Task: estimate the GGA-PBEsol result for a (11$\bar{2}$0)-oriented surface of trigonal cadmium zinc selenide (CdZnSe$_{2}$) (P3m1) (4.1 Å film).
Answer: electron affinity χ 3.58 eV

Q: What does PBE+D3(BJ) give for trigonal dipotassium oxide (0001) (P$\bar{3}$) (4.5 Å film)?
A: The electron affinity χ is 1.10 eV.

Task: estimate the rVV10 result for a slab model of the (10$\bar{1}$0) surface of indium antimonide (about 12 Å thick, with Bi for the outermost Sb).
Answer: electron affinity χ 3.90 eV

Q: What does LDA give for a sheet of Bi5SbTe8Se (remark: doubtful)?
A: The electron affinity χ is 4.85 eV.

Task: estimate the GGA-PBE result for the (110) surface of ScCoTe (F-43m) (8.6 Å film).
Answer: electron affinity χ 3.40 eV

Task: estimate the r²SCAN result for a (11$\bar{2}$0)-oriented surface of rhombohedral mercury zinc sulfide (Hg$_{2}$Zn$_{3}$S$_{5}$) (R3m) (7.8 Å film).
Answer: electron affinity χ 4.29 eV

Q: What does HSE06@PBE give for the (100) surface of HfZrO4 (I-4m2) (8.0 Å film)?
A: The electron affinity χ is 2.10 eV.

Q: What does r2SCAN+rVV10 give for a (001)-oriented surface of tetragonal scandium indium nitride (Sc$_{4}$InN$_{5}$) (I4/m) (4.5 Å film)?
A: The electron affinity χ is 2.17 eV.

Task: estimate the vdW-DF-cx result for a sheet of SnPtSSe3 (Pm) (2 layers) (remark: doubtful).
Answer: electron affinity χ 4.65 eV

Task: estimate the GGA-PBEsol result for a (001) film of Rb2CaH4 (about 15 Å thick).
Answer: electron affinity χ 1.01 eV

Q: What does GGA-PBE give for an isolated sheet of trigonal WSSe (P$\bar{3}$m1) (1 layer) (remark: doubtful)?
A: The electron affinity χ is 3.94 eV.

Task: estimate the PW91 result for the (010) surface of Y2ScGaN4 (Cm) (6.5 Å film).
Answer: electron affinity χ 1.54 eV

Task: estimate the r²SCAN result for the (100) surface of Zn5S4Te (I-4m2) (3.9 Å film) (remark: doubtful: the cells may differ in a second way, such as a distortion that only some of them made, so their differences needn't come from the stated change).
Answer: electron affinity χ 2.93 eV

Q: What does GGA-PBEsol give for a (11$\bar{2}$0)-oriented surface of trigonal indium gallium phosphide (In$_{2}$GaP$_{3}$) (P3m1) (4.1 Å film)?
A: The electron affinity χ is 3.72 eV.

Q: What does r2SCAN+D3(BJ) give for alpha-aluminum oxide (10$\bar{1}$1) (7.9 Å film)?
A: The electron affinity χ is 3.02 eV.
In experiments on Al2O3 (phase not stated), the electron affinity is 1 eV.

Q: What does r²SCAN give for 9R-zinc sulphide (11$\bar{2}$0) (3.8 Å film)?
A: The electron affinity χ is 3.01 eV.
In the lab, ZnS (zincblende, F-43m) shows an electron affinity of 3.9 eV.

Q: What does HSE06@PBE give for an isolated sheet of rhombohedral cadmium chloride (R$\bar{3}$m) (1 layer)?
A: The electron affinity χ is 3.70 eV.

Q: What does GGA-PBEsol give for an isolated sheet of Al$_{7}$GaTe$_{2}$Se$_{2}$S$_{4}$?
A: The electron affinity χ is 3.99 eV.

Q: What does HSE06@PBE give for a (11$\bar{2}$0)-oriented surface of trigonal aluminum gallium arsenide (AlGa$_{2}$As$_{3}$) (P3m1) (10.0 Å film)?
A: The electron affinity χ is 4.04 eV.

Task: estimate the HSEsol result for an isolated sheet of rhombohedral GeSb$_{2}$SeTe$_{3}$ (R3m) (1 layer) (remark: doubtful).
Answer: electron affinity χ 4.91 eV

Q: What does GGA-PBEsol give for trigonal GaBSb$_{2}$ (11$\bar{2}$0) (P3m1) (4.0 Å film)?
A: The electron affinity χ is 4.23 eV.

Task: estimate the r²SCAN result for double perovskite Ba$_{2}$CaMoO$_{6}$ (110) (6.0 Å film).
Answer: electron affinity χ 2.11 eV

Q: What does r2SCAN+rVV10 give for an isolated sheet of monoclinic SbGaSe$_{2}$Te (C2/m) (2 layers)?
A: The electron affinity χ is 4.76 eV.

Task: estimate the GGA-PBEsol result for a (010)-oriented surface of orthorhombic indium gallium arsenide (InGa$_{2}$As$_{3}$) (Imm2) (18.7 Å film).
Answer: electron affinity χ 4.34 eV